Task: estimate the HSE06 hybrid DFT result for cubic Os3Si [Fm-3m, cubic].
Answer: average DOS within approximately ±0.2 eV of the Fermi level 0.524 states/eV per atom, average electron speed at the Fermi level 2.243 10⁵ m/s, second-order elastic constant C11 167.2 GPa, second-order elastic constant C12 425.1 GPa and second-order elastic constant C44 109.5 GPa

Q: What does SevenNet-0 (machine-learned potential) give for monoclinic ordered ZnS0.25Se0.25Te0.5 [C2/m, monoclinic]?
A: The formation energy is -0.3 eV/atom.

Task: estimate the r2SCAN meta-GGA result for tetragonal FeRu2Ti3 [P4/mmm, tetragonal] (under an applied pressure of 6 GPa).
Answer: unit-cell edge length a 3.007 Å, lattice constant c 9.002 Å, mass per unit volume 8.192 g/cm³, average nearest-neighbor distance 2.594 Å, min. Ru–1NN distance 2.617 Å and longest Ru bond length in the first coordination shell 2.622 Å

Task: estimate the DFT (PBEsol) result for trigonal In2CoNi2 [P3m1, trigonal].
Answer: magnetization M 0.3 μB/atom

Q: What does r2SCAN meta-GGA give for cubic Sn2Ir [Fm-3m, cubic]?
A: The second-order elastic constant C44 is 34.37 GPa, the ν_VRH is 0.370, the longitudinal wave velocity of the polycrystalline aggregate is 4.016 km s⁻¹, the isotropic aggregate VS is 1.826 km s⁻¹ and the elastic Debye temperature θD is 220.4 K.

Task: estimate the r2SCAN meta-GGA result for orthorhombic ordered ScTa0.5Nb0.5O4 [Pnc2, orthorhombic].
Answer: unit-cell edge length a 5.028 Å, lattice constant b 4.534 Å, lattice constant c 12.20 Å, mass per unit volume 5.874 g/cm³, average nearest-neighbor distance 1.967 Å and min. O–1NN distance 1.891 Å

Q: What does DFT-LDA give for TiSnPtSe6 [P312] (remark: doubtful: the gap is so narrow that the bands may be crossed or inverted)?
A: The theoretical smallest valence-to-conduction band gap at the same k-point is 0.208 eV.

Task: estimate the DFT (PBEsol) result for rhombohedral Mg3Cd4S2Se5 [R3m, rhombohedral] ((11-20) plane strained biaxially by +1.2%).
Answer: theoretical bandgap 0.0 eV

Task: estimate the r2SCAN meta-GGA result for Sn2Pb2SSe3 [P3m1] (at 1.5 GPa).
Answer: theoretical smallest valence-to-conduction band gap at the same k-point 0.919 eV

Task: estimate the HSE06 hybrid DFT result for cubic Ga4Ni4Ru3FeMn4 [P-43m, cubic] (uniaxially strained by +0.75% along [111]).
Answer: magnetization M 1.2 μB/atom

Q: What does DFT (PBEsol) give for rhombohedral Sn2Cu3Ag3 [R3m, rhombohedral] (under an applied pressure of 3 GPa)?
A: The volume per atom is 16 Å^3/atom.

Q: What does HSE06 hybrid DFT give for tetragonal Al3Zn5La2 [P-4m2, tetragonal] (under an applied pressure of 3 GPa)?
A: The volume per atom is 20 Å^3/atom.

Task: estimate the DFT (PBEsol) result for tetragonal InZn2Nb [P4/mmm, tetragonal].
Answer: elastic Debye temperature θD 387.1 K

Task: estimate the optB88-vdW result for triclinic C10H14O4Pt [P-1, triclinic] (under an applied pressure of 2 GPa) (remark: doubtful).
Answer: harmonic mean of the directional hole effective masses 1.584 m_0

Q: What does DFT (PBEsol) give for hexagonal ZrSe [P6_3/mmc, hexagonal] (remark: doubtful)?
A: The volume per atom is 19 Å^3/atom.

Q: What does EAM (force field) give for monoclinic Au6PdTi [C2/m, monoclinic]?
A: The volume per atom is 17 Å^3/atom.